Calculated properties

With HSE06 hybrid DFT, we obtain for Ba2RhTiO6 [Fm-3m] a calculated bandgap E$_{g}$ for a single spin orientation of 2.84 eV.
Calculations on CaTiVIr2 [I-4m2] with r2SCAN meta-GGA yield a shortest Ti–Ir bond length of 2.49 Å, a shortest V–Ir bond length of 2.49 Å and a shortest Ca–Ir bond length of 3.26 Å.
Calculations on tin-119 Mössbauer spectra of TiV$_{5}$Sn$_{2}$ [P-4m2, #115] with r2SCAN meta-GGA yield a Sn Mössbauer shift δ (w.r.t. CaSnO$_{3}$ or SnO$_{2}$) of 1.45 mm/s, a Sn Mössbauer ΔE$_{Q}$ of 0.27 mm/s, a principal component of the electric field gradient at the tin site of -2.97 ×10²¹ V/m² and an EFG asymmetry parameter η at the Sn site of 0.73.
With r2SCAN+rVV10, we obtain for C12H10Br4 [P-1] a second-order elastic constant C$_{11}$ of 24.9 GPa, a second-order elastic constant C$_{12}$ of 6.1 GPa, a second-order elastic constant C$_{13}$ of 4.4 GPa, a second-order elastic constant C$_{22}$ of 21.7 GPa, a second-order elastic constant C$_{23}$ of 9.4 GPa and a second-order elastic constant C$_{33}$ of 19.0 GPa.
Calculations on BaYAlS$_{4}$ [P2$_{1}$/m, #11] with r2SCAN+rVV10 yield a Bader volume averaged over Ba sites of 26.7 Å3, a Bader volume averaged over Y sites of 14.9 Å3, a Bader volume averaged over Al sites of 4.7 Å3 and a Bader volume averaged over S sites of 31.3 Å3.
With r2SCAN meta-GGA, we obtain for MnCoZnGa [I-42m] a number of 3d electrons per manganese atom in filled states of 5.8, a mean energy of the filled manganese 3d states measured from the Fermi level of -3.18 eV, a number of 3d electrons per cobalt atom in filled states of 8.0, a mean energy of the filled cobalt 3d states measured from the Fermi level of -2.05 eV, a number of 3d electrons per zinc atom in filled states of 9.9 and a mean energy of the filled zinc 3d states measured from the Fermi level of -7.79 eV.
Calculations on VFe2Co [P4/mmm] with r2SCAN meta-GGA yield an electronic DOS at the Fermi energy of 0.94 per eV per atom.
Calculations on IrGa$_{3}$ [P4$_{2}$/mnm, #136] with r2SCAN meta-GGA yield a Bader volume averaged over Ir sites of 21.3 Å3 and a Bader volume averaged over Ga sites of 16.3 Å3.
With r2SCAN meta-GGA, we obtain for Ag$_{6}$TcF$_{12}$ [R-3, #148] a μ$_{0M}$ of 0.041 T and a Fermi-level spin polarization of 100 %.
With r2SCAN meta-GGA, we obtain for Ca$_{2}$Ru$_{2}$SnSi [P4mm, #99] a volume-specific absorption cross-section σ$_{abs}$/V of a small sphere in H₂O (400–700 nm) of 16 μm²/μm³ and a volume-specific absorption cross-section σ$_{abs}$/V of a small sphere in H₂O (700–1350 nm) of 5.9 μm²/μm³.
Calculations on Cr7(PO4)6 [P-1] with r2SCAN+U shifted to the HSE06 gap yield a calculated energy difference ΔE (absorption onset minus band gap) of 0.51 eV, a direct-transition absorption onset at α = 10 × 10⁴ cm⁻¹ of 5.54 eV, a direct optical absorption coefficient α at λ = 589 nm of 0.00 per μm and a limiting efficiency of a 0.5-micrometre-thick solar cell based on the direct absorption spectrum of 6.6 %.
Calculations on Fe5Rh6Ge [P2/m] with r2SCAN with spin–orbit coupling yield a magnetocrystalline anisotropy K of 0.082 MJ/m³, a MAE of 0.016 meV per magnetic atom, a μ₀H_a of 0.13 T, a hardness parameter κ of 0.21, a theoretical limit of the magnetic energy product (BH)_max of 149 kJ/m³ and a spin magnetization of 1.54 T.
Calculations on Zr$_{3}$Ru$_{2}$In [P4/mmm, #123] with r2SCAN meta-GGA yield a principal component of the electric field gradient at the ruthenium site of 3.50 ×10²¹ V/m², an EFG asymmetry parameter η at the Ru site of 0.00, a modulus of the ruthenium nuclear quadrupole coupling e²Qq/h of 39.0 MHz, a highest-frequency Ru NQR line of 11.7 MHz, a principal component of the electric field gradient at the indium site of -5.67 ×10²¹ V/m² and an EFG asymmetry parameter η at the In site of 0.00.
With r2SCAN+rVV10, we obtain for FrEuMnSe3 [Cmcm] a shortest Mn–Se bond length of 2.46 Å, a shortest Eu–Se bond length of 2.94 Å and a shortest Fr–Se bond length of 3.71 Å.
Calculations on CsRb$_{2}$EuF$_{6}$ [C2/m, #12] with HSE06 hybrid DFT yield a calculated minimum vertical gap between the valence and conduction bands of 5.23 eV.
With r2SCAN meta-GGA, we obtain for Sc$_{12}$Ni$_{6}$Au [Im-3, #204] a Bader volume averaged over Sc sites of 13.7 Å3, a Bader volume averaged over Ni sites of 23.8 Å3 and a Bader volume averaged over Au sites of 40.4 Å3.
With r2SCAN meta-GGA, we obtain for NaZn2(SeO3)2(OH) [Pnma] a band gap E$_{g}$ neglecting spin-orbit coupling (r2SCAN) of 4.56 eV.
With r2SCAN meta-GGA, we obtain for TbCoSi3 [I4mm] a real permittivity ε′ at 633 nm of 1.7 and an ε″(633 nm) of 28.
With r2SCAN+U+rVV10, we obtain for C$_{2}$H$_{20}$CuLi$_{2}$N$_{6}$O$_{22}$P$_{6}$ [P-1, #2] a Bader volume averaged over H sites of 2.5 Å3.
With r2SCAN meta-GGA, we obtain for LaRhF$_{6}$ [R-3, #148] an incompressibility of 18 GPa.
With r2SCAN meta-GGA, we obtain for GdYO$_{2}$ [P6$_{3}$/mmc, #194] a Bader volume averaged over Gd sites of 28.4 Å3, a Bader volume averaged over Y sites of 13.1 Å3 and a Bader volume averaged over O sites of 15.9 Å3.
With r2SCAN meta-GGA, we obtain for Ti$_{5}$Mo$_{4}$Zn [P4/mmm, #123] an average net Bader charge per Ti atom of 1.09 e, an average net Bader charge per Mo atom of -1.13 e and an average net Bader charge per Zn atom of -0.96 e.
With r2SCAN meta-GGA, we obtain for La$_{5}$CuGa$_{4}$ [P4/mmm, #123] a L* value of 83, a CIELAB red-green coordinate a* of -3, a b* coordinate in CIELAB colour space of 2 and a chroma C* of 4.
With r2SCAN meta-GGA, we obtain for CoNi [Pmmn, #59] an orbital-resolved DOS at E$_{F}$ for Co 3d (eV⁻¹ per Co atom) of 0.51 and an orbital-resolved DOS at E$_{F}$ for Ni 3d (eV⁻¹ per Ni atom) of 0.56.
With r2SCAN meta-GGA, we obtain for NiGaAm$_{3}$S$_{7}$ [P6$_{3}$, #173] a modulus of the gallium nuclear quadrupole coupling e²Qq/h of 4.23 MHz and a highest-frequency Ga NQR line of 2.12 MHz.
Calculations on MgNiGa$_{4}$ [Cmcm, #63] with r2SCAN meta-GGA yield a spectral extent of optical hyperbolicity of 0.00 eV and an absorptive part ε$_{2}$ of the interband dielectric function averaged from 800 to 2500 nm of 55.
With HSE06 hybrid DFT, we obtain for NbOF$_{3}$ [Aem2, #39] a calculated energy band gap of 4.37 eV.
Calculations on AgAu$_{7}$Ga$_{2}$Sb$_{2}$ [I4/mmm, #139] with r2SCAN meta-GGA yield a N(E$_{F}$) including spin-orbit coupling of 0.38 per eV per atom.
Calculations on K$_{2}$ScP$_{2}$S$_{7}$ [P-1, #2] with r2SCAN+rVV10 yield an electron effective mass of 2.20 m0.
With r2SCAN meta-GGA, we obtain for RbCo2Se3 [Cmcm] an orbital-resolved DOS at E$_{F}$ for Co 3d (eV⁻¹ per Co atom) of 0.32 and an orbital-resolved DOS at E$_{F}$ for Se 4p (eV⁻¹ per Se atom) of 0.14.
With r2SCAN+rVV10, we obtain for MgCdSe$_{2}$ [Cm, #8] a m$_{h}$* (16° from a*) of 1.1 m0, a hole mass along the b-axis of 1.1 m0 and a m* of holes at 16° from the c-axis of 2.0 m0.
With r2SCAN meta-GGA, we obtain for Y$_{2}$AgAl [P4/mmm, #123] a Bader volume averaged over Y sites of 17.5 Å3, a Bader volume averaged over Ag sites of 29.9 Å3 and a Bader volume averaged over Al sites of 31.2 Å3.